Simulation summary

1. In2AlGaAs2Sb2 [Pm]: PBEsol+D3(BJ) (remark: doubtful: it includes the strain energy of another functional's geometry) energy of mixing from InGaAsSb and InAlAsSb in the R3m structure 0.790 meV/atom